DFT results

formula	symmetry	case	functional	remark	Voronoi spin population of the atom [electrons]	site-projected net spin of s character (PAW sphere) [electrons]	p-orbital spin population in the atom's PAW sphere [electrons]	integrated d spin density inside the atomic PAW sphere [electrons]
monoclinic HfO2	P21/c	Pb on Hf's site, charge +1, spin 1/2, about C1 symmetry, nucleus: Hf with 7 O at 2.04 to 2.21 Å, 2.14 Å from the atom with the most spin	hybrid DFT (HSE06)	-	-0.014	-0.001	-0.001	-0.015
4H-SiC	P63mc	Al on Si's site next to Al on Si's site, 4H polytype, charge 0, spin 1, on the quasi-cubic site of Si and the quasi-cubic site of Si, about Cs symmetry, nucleus: Si with 4 C at 1.84 to 1.89 Å, 1.84 Å from the atom with the most spin	hybrid DFT (HSE06)	the ground state is unsure; probably depends on the cell's size	0.004	-0.003	-0.002	0.011